DFT results

compound & space group & theory & direct optical absorption onset E_onset at 1 μm⁻¹ [eV] & calculated energy difference ΔE (absorption onset minus band gap) [eV] & direct optical absorption onset E_onset at 10 μm⁻¹ [eV] & direct contribution to the absorption coefficient at 589 nm [per μm] & ideal PCE at 0.5 μm absorber thickness (direct transitions only) [%] \\
\hline
NiGaCrO4 & Imma & r2SCAN+U shifted to the HSE06 gap & 4.61 & 0.68 & 5.31 & 0.00 & 0.0 \\